First-principles data

When CaV4Sb12 (Im-3) is calculated with GGA-PBE, the mean atomic volume is 26.3 Å3/atom.